{"compound": "Na6PdPb2 (10-10)", "space_group": "R-3m", "method": "DFT-r2SCAN", "surface energy [J/m2]": 0.35}
{"compound": "KCd2Sb2 (103)", "space_group": "P4/nmm", "method": "r²SCAN+rVV10", "surface energy [J/m2]": 0.49}
{"compound": "Mo2Co3Si (21-30)", "space_group": "P63/mmc", "system": "no spin", "method": "DFT-PBEsol", "surface energy [J/m2]": 3.23}
{"compound": "Cd15Be8AuO24", "space_group": "P1", "system": "(010) surface", "method": "DFT-r2SCAN", "surface energy [J/m2]": 0.98}
{"compound": "W15FeB16 (100)", "space_group": "C2", "method": "DFT-r2SCAN", "surface energy [J/m2]": 3.22}
{"compound": "2H-LiTaS2", "space_group": "P63/mmc", "system": "(0001) surface", "method": "DFT-r2SCAN", "remark": "may be polar", "surface energy [J/m2]": 1.26}
{"compound": "Nb5Si2As", "space_group": "I4/mcm", "system": "(310) surface", "method": "DFT-r2SCAN", "surface energy [J/m2]": 2.27}
{"compound": "Hf2Mn3Ir (01-15)", "space_group": "R-3m", "method": "DFT-r2SCAN", "surface energy [J/m2]": 2.23}
{"compound": "In32GeP31 (110)", "space_group": "P-43m", "method": "r²SCAN+rVV10", "surface energy [J/m2]": 0.84}
{"compound": "Zr3CuO (010)", "space_group": "Cmcm", "method": "r²SCAN+rVV10", "surface energy [J/m2]": 1.86}
{"compound": "Sc2ZrN3 (010)", "space_group": "Immm", "method": "DFT-r2SCAN", "surface energy [J/m2]": 1.48}
{"compound": "Ti3Pt (211)", "space_group": "Pm-3n", "method": "r²SCAN+rVV10", "surface energy [J/m2]": 2.44}
{"compound": "SrCuSb (11-24)", "space_group": "P63/mmc", "method": "DFT-r2SCAN", "surface energy [J/m2]": 0.73}
{"compound": "TiNb3Ni12 (100)", "space_group": "Pmm2", "system": "no spin", "method": "DFT-r2SCAN", "surface energy [J/m2]": 2.35}
{"compound": "Ti5Si4 (010)", "space_group": "Pnma", "method": "DFT-r2SCAN", "surface energy [J/m2]": 1.91}
{"compound": "CaNi4B (10-11)", "space_group": "P6/mmm", "system": "no spin", "method": "DFT-PBEsol", "surface energy [J/m2]": 1.99}
{"compound": "La2MgGeO6 (11-2)", "space_group": "P21/c", "method": "DFT-r2SCAN", "surface energy [J/m2]": 1.27}
{"compound": "HfSbH", "space_group": "P-6m2", "system": "(10-11) surface", "method": "DFT-r2SCAN", "remark": "may be polar", "surface energy [J/m2]": 1.06}
{"compound": "Zr3O", "space_group": "R32", "system": "(11-26) surface", "method": "DFT-r2SCAN", "surface energy [J/m2]": 1.81}
{"compound": "AsPO5", "space_group": "P212121", "system": "(010) surface", "method": "DFT-r2SCAN", "surface energy [J/m2]": 0.76}
{"compound": "GaAlP2 (112)", "space_group": "P-4m2", "method": "r²SCAN+rVV10", "surface energy [J/m2]": 1.12}
{"compound": "Y3Cu11 (100)", "space_group": "Immm", "method": "DFT-r2SCAN", "surface energy [J/m2]": 1.43}
{"compound": "LuBi15O24 (10-1)", "space_group": "P1", "method": "DFT-r2SCAN", "surface energy [J/m2]": 0.23}
{"compound": "Ni3RhGa4 (10-11)", "space_group": "R3", "system": "no spin", "method": "DFT-r2SCAN", "surface energy [J/m2]": 1.44}
{"compound": "rhombohedral lead niobate (11-20)", "space_group": "R3m", "method": "DFT-r2SCAN", "surface energy [J/m2]": 0.95}
{"compound": "TlSc4Se3 (10-11)", "space_group": "P63/mmc", "method": "r²SCAN+rVV10", "surface energy [J/m2]": 0.98}
{"compound": "Ta3Nb2Ge4 (11-3)", "space_group": "P21/c", "method": "DFT-r2SCAN", "surface energy [J/m2]": 1.63}
{"compound": "HfNiBi (331)", "space_group": "F-43m", "system": "no spin", "method": "r²SCAN+rVV10", "surface energy [J/m2]": 1.11}
{"compound": "greenockite (cadmium(II) sulfide)", "system": "(21-30) face", "method": "r²SCAN+rVV10", "surface energy [J/m2]": 0.55}
{"compound": "V3AsN (130)", "space_group": "Cmcm", "method": "DFT-PBEsol", "surface energy [J/m2]": 1.29}
{"compound": "Li2BaAu3 (11-21)", "space_group": "P6/mmm", "method": "r²SCAN+rVV10", "surface energy [J/m2]": 0.70}
{"compound": "Zr3Si (101)", "space_group": "P42/n", "method": "DFT-r2SCAN", "surface energy [J/m2]": 1.85}